First-principles data

Compound; Space group; System; Functional; Remark; Result
MnFe2Co; I4/mmm; -; MEAM (force field); -; lowest optical phonon at the zone centre (negative if imaginary) 169.4 cm⁻¹
In2SnBi2; C2/m; +1% biaxial strain in the (100) plane; r²SCAN; -; lowest optical phonon at the zone centre (negative if imaginary) 10.99 cm⁻¹
ordered CuAlSe1.5Te0.5; C2; -; LDA; -; volume 21.9 Å³ per atom
SnS2; Ibam; -; PET-OMAD-S+D3(BJ) (machine-learned potential); -; lowest optical phonon at the zone centre (negative if imaginary) 56.30 cm⁻¹
RbCl2F; P4/mmm; +1% uniaxial strain along [100]; PBEsol; -; "energy relative to the unstrained cell 0.195 meV/atom; uniaxial stress, positive in tension 0.234 GPa"
AgCu8; I4/mmm; +2.4% biaxial strain in the (001) plane, other dimensions held; PBEsol; -; lowest optical phonon at the zone centre (negative if imaginary) 58.81 cm⁻¹
Mg2Al2S3Te2; P-3m1; -; LDA (VWN); -; calculated smallest direct gap 2.694 eV
ordered AuBr0.5I0.5; P-42_1m; +1% uniaxial strain along [110]; HSE06+D3(BJ); doubtful: it relaxed to a cell whose proportions differ from the given one's by over 8%; calculated band gap 2.68 eV